Formula & Space group & System & experimental value & Method & Remark & Result \\
\hline
VCr₃Si(101̄1) surface & R3m & - & - & r2SCAN & may be polar & surface energy 2.65 J/m² \\
rutile TiO2 & P42/mnm & gap: own, wavelength: 589, thickness: 500 & refractive index 2.58 (rutile, single crystal, at 633 nm), size of the birefringence 0.287 (rutile, visible) & r2SCAN with independent particles and r2SCAN's gap, at long wavelengths & - & long-wave refractive index by independent particles 2.65; long-wave birefringence by independent particles 0.210 \\
Cs₂RbCa₂VMo₂O₁₂ & Cc & - & - & r2SCAN & - & net moment 0.00 μB per atom \\
BaMnAsF & P4/nmm & - & - & HSE06 & - & computed band gap 1.86 eV \\
AgZn2BO4 & I-42m & - & - & Boltzmann equation in r2SCAN & - & share of the lattice thermal conductivity that is tunnelling between modes at 300 K by the Boltzmann equation in r2SCAN 3.11 %; ratio of the lattice thermal conductivity in r2SCAN at 300 K in the best direction to that in the worst 1.4; lattice thermal conductivity in r2SCAN at 300 K in the worst direction 5.32 W/(m K); mean width of the phonons, as a share of their frequency, in r2SCAN at 300 K 2.0 %; mean lattice thermal conductivity at 300 K by the Boltzmann equation in r2SCAN 6.65 W/(m K) \\
Hf₂TiPt₂AuZn₃(131) surface & Cmcm & - & - & PBEsol & - & surface energy 1.81 J/m² \\
Li4MgTe3 & R-3m & bands: hse06, direction: fastest, kelvin: 300, field: 100, length: 50 & - & ensemble Monte Carlo (on r2SCAN's valleys corrected by HSE06) & - & maximum drift velocity of electrons 0.80 10⁷ cm/s; field at which electrons reach 90% of their maximum velocity 190 kV/cm; drift velocity of electrons at 100 kV/cm 0.51 10⁷ cm/s; mean energy of electrons at 100 kV/cm 0.056 eV; mean velocity of electrons over their first 50 nm at 100 kV/cm 0.49 10⁷ cm/s; electron mobility along the field by Monte Carlo 65 cm²/(V s) \\
In₅Pb₂Te₂ & P4/nmm & compare: mixture & - & LDA & - & volume in LDA 28.40 Å³ per atom; formation energy in LDA -0.126 eV per atom \\
Pd2HfS6 & P-3m1 & start: r²SCAN, carriers: electrons & - & G0W0@r2SCAN, with spin-orbit coupling where it matters, at 300 K & - & density-of-states mass of the electrons by G0W0 2.96 mₑ \\
NaPrSnS₃ & P3m1 & - & - & r2SCAN+rVV10 & - & bulk modulus 45 GPa \\
InSiPS & P1 & - & - & r2SCAN+rVV10 & - & density 3.75 g/cm³; energy above competing phases 84 meV/atom; cohesive energy 3.90 eV/atom \\
Ti₄O₆NF & Cm & - & - & Meep, on r2SCAN+U with the gap of HSE06 & - & wire-grid extinction ratio at 248 nm 38.4 dB; wire-grid transmittance at 248 nm 36 % \\